Compound & Case & Method & Result \\
\hline
otherwise H-covered Si(001)-2×1 with rebonded SB steps & reaction AsH2C(CH3)3(g) → AsHC(CH3)3* + H* (dissociative adsorption) at two neighbouring rebonded atoms at a step's foot (bare Si and bare Si), 4.73 nm² cell & r2SCAN+rVV10 & zero-point energy correction to the activation energy from the adsorbed state -0.06 eV; ZPE correction to the transition state energy, referenced to the separated reactants -0.03 eV; zero-point energy correction to the adsorption energy before reaction 0.02 eV; zero-point energy correction to the reaction energy from the separated reactants to the product 0.02 eV \\
α-cristobalite SiO2(101) with 4.9 single silanols per nm² & reaction In-O-H* + Hf(NMe2)4 → In-O-Hf(NMe2)3* + HNMe2 (next cycle's ligand exchange; following O-H* + InMe3 → O-InMe2* + CH4 and then O-InMe2* + H2O → O-InMe(OH)* + CH4 and then O-InMe(OH)* + H2O → O-In(OH)2* + CH4; the grafted In is bonded to one O and one OH of the surface), 1.63 nm² cell & r2SCAN+rVV10 & zero-point energy correction to the activation energy from the adsorbed state -0.07 eV; ZPE correction to the transition state energy, referenced to the separated reactants -0.04 eV; zero-point energy correction to the adsorption energy before reaction 0.02 eV; zero-point energy correction to the reaction energy from the separated reactants to the separated products 0.04 eV \\